First-principles data

amorphous SiO2 bearing 4.1 silicon-bound CH3 groups per square nanometer, surface Si atom (bonded to 2 O and C, and to C of the adsorbate; 2.2 Å below the adsorbate-free surface's top heavy atom) beside reacted AlEt3 (split into C4H10Al (on O) and C2H5 (on Si)), surface coverage 0.69 nm⁻² by r2SCAN ΔSCF on r2SCAN+rVV10 geometries (remark: its lab check passed, but had no case like this; one small patch, and a learned potential made the glass; other products may be lower) => binding energy E_b of the silicon 2p3/2 level with respect to the vacuum level of the surface without adsorbates (calibrated to one measured line) 106.53 eV, E_B(Si 2p3/2) − E_B(substrate Si 2p3/2) -1.55 eV, Si 2p3/2 BE shift from the substrate line (initial-state part only) -1.23 eV, core-hole screening contribution to the Si 2p3/2 BE shift relative to the substrate signal -0.32 eV
pristine p(2×2)-reconstructed Si(100) with buckled dimers, surface Si atom (bonded to 3 Si, and to Cl of the adsorbate; 0.4 Å below the adsorbate-free surface's top heavy atom; one of 2 alike) beside intact adsorbed AlMeCl2, surface coverage 0.85 nm⁻² by HSE06 ΔSCF on r2SCAN+rVV10 geometries (remark: its lab check passed, but had no case like this; at best metastable, as a reacted form is lower) => binding energy E_b of the silicon 2p3/2 level with respect to the vacuum level of the surface without adsorbates (calibrated to one measured line) 105.23 eV, E_B(Si 2p3/2) − E_B(substrate Si 2p3/2) 0.94 eV
bare Pnma-NiSi(010) (shortest cell edge along b), surface Si atom (bonded to 4 Ni and Si, and to Si of the adsorbate; 0.1 Å above the adsorbate-free surface's top heavy atom) beside intact adsorbed SiH3Cl, surface coverage 0.89 nm⁻² by PBEsol ΔSCF on r2SCAN+rVV10 geometries (remark: its lab check passed, but had no case like this; the thin slab distorts; the surface is metastable, as it has a lower form; partly dissociated, with a bond stretched by over 18%; at best metastable, as a reacted form is lower) => Si 2p3/2 binding energy (referenced to the Fermi level, calibrated to one measured line) 99.35 eV, E_B(Si 2p3/2) − E_B(substrate Si 2p3/2) -0.42 eV